HISS run on O interstitial near the interface between Al2O3 and Ga-terminated GaAs(001), 6.2 Å into the amorphous Al2O3 from interface 1, the upper cation-terminated (001) face of GaAs against Al2O3, bonded to 1 Al + 1 O at charge 0, bonded to 3 Al at charge -2 (remark: one site in one model; shallow levels aren't counted; the defect moves or rebonds away from this site; its depth differs with its charge) finished: charge state with the lowest formation energy at every Fermi level in the GaAs gap = -2 e
HISS run on H interstitial near the interface between HfO2 and Ga-terminated GaAs(001), 0.7 Å into the amorphous HfO2 from interface 2, the lower cation-terminated (001) face of GaAs against HfO2, bonded to 1 O at charge +1, bonded to 1 O at charge -1 (remark: one site in one model; shallow levels aren't counted) finished: charge state with the lowest formation energy at every Fermi level in the GaAs gap = 1 e